Computed values

| crystal | space group | functional | volume [Å³/atom] |
|---|---|---|---|
| Ca4Co3C5 | P-1, triclinic | r²SCAN | 15.8 |
| ZrFe3Si2 | C2/m, monoclinic | r²SCAN | 13.7 |
| Cd2HfO4 | C2/m | r²SCAN | 13.5 |
| PbCuF6 | P-1, triclinic | r2SCAN+U | 13.7 |
| Pb2MgUO6 | P21/c | r²SCAN | 14.1 |
| ordered GeTe0.5Se0.5 | R-3m, rhombohedral | r2SCAN+rVV10 | 24.0 |
| CaV3O8 | P21/m, monoclinic | r2SCAN+U | 12.6 |
| BaAl4O7 | C2/c | r²SCAN | 13.8 |